DFT results

compound	case	functional	VBM depth below vacuum [eV]
CdSnO2	sheet, on the lattice of PbSnO2	DFT (PBE)	4.38